gas-phase reaction Ga(OMe) → Ga + OMe / a collision-limit estimate on CCSD(T)//PBE0-D3(BJ) (remark: not checked against measurements) / log10 of an upper bound on the high-pressure rate constant in s⁻¹ at 200 °C -28.3 / log10 of an upper bound on the high-pressure rate constant in s⁻¹ at 300 °C -20.6 / log10 of an upper bound on the high-pressure rate constant in s⁻¹ at 400 °C -15.1
amorphous form of In2O3, In atom (bonded to 6 O; 3.70 Å from the defect) at an O vacancy (charge 0; the missing O was bonded to 3 In; nearest metals In at 1.5 Å, In at 1.8 Å, In at 3.0 Å, In at 3.6 Å and In at 3.7 Å) / HSE06 on r2SCAN geometries (remark: such values missed their lab check, which had only other elements; a learned potential made the glass) / ¹¹⁵In NMR quadrupolar coupling parameter C_Q 109 MHz
an O vacancy near the interface of amorphous Al2O3 on monolayer MoS2, 1.5 Å into the amorphous Al2O3 from interface 1, total charge 0, reaction: the O vacancy + H2 → 2 H on its cations / r2SCAN+rVV10 (remark: one path at one site in one model; an end point may not be fully relaxed; may include a change elsewhere in the stack; more than one step, with one saddle converged; only H's modes are counted, with one too many at the saddle; not checked against measurements) / ZPE(TS) − ZPE(initial state), H isotope -0.112 eV / ΔZPE of the forward barrier for D -0.079 eV / ΔZPE of the reverse barrier with hydrogen -0.144 eV / zero-point correction to the reverse barrier with deuterium -0.102 eV / ΔZPE of reaction for H 0.032 eV / zero-point energy contribution to ΔE of reaction, with deuterium 0.023 eV
gas-phase reaction Sn(NEt2)4 + H2O → Sn(NEt2)3(OH) + HNEt2 / transition-state theory on ωB97M-V//PBE0-D3(BJ) (remark: not checked against measurements; the barrier from the reactants' complex may be much higher) / log10 of the effective first-order rate constant in s⁻¹ for 100 Pa of coreactant at 200 °C 1.0 / log10 of the effective first-order rate constant in s⁻¹ for 100 Pa of coreactant at 300 °C 1.2 / log10 of the effective first-order rate constant in s⁻¹ for 100 Pa of coreactant at 400 °C 1.3